Computed values

ScHf4N5 (space group R-3m), dilute W solute by r2SCAN → ΔH$_{sol}$(W) 1.56 eV, W solution enthalpy at saturation 1.56 eV, change in crystal volume on incorporating a single tungsten impurity -3.1 Å^3
MgCd$_3$S$_4$ (space group Pmn2$_1$, #31) by r2SCAN → net spin moment 0.00 μB per atom
LiRuP (space group P4/nmm) by r2SCAN → net spin moment 0.00 μB per atom
Na$_6$BeO$_4$ (space group P6$_3$mc, #186) by r2SCAN+rVV10 → volume 11.5 Å^3/atom
Cu15Si4-type Li$_{15}$Ge$_4$, (110) facet by r2SCAN (remark: on the second side of (110), with the saddle 1.07 eV below the gas) → r2SCAN E$_{act}$ for surface dissociation of H$_2$O (gas-phase initial state) 0.00 eV
tugarinovite (MoO$_2$), spin-unpolarized by r2SCAN0 → ΔH$_f$ -2.02 eV per atom; vs experiment: MoO2 (P21/c): formation enthalpy -588.7 kJ/mol (298 K)
ScMg$_2$Au$_3$ (space group P-3m1, #164) by r2SCAN → net spin moment 0.00 μB per atom
C49 TiSi$_2$ (space group Cmcm, #63), (131) facet by r2SCAN (remark: on (131), next to Si and Ti) → CH$_4$ dissociated-state energy with the fragments next to each other (r2SCAN meta-GGA) 0.04 eV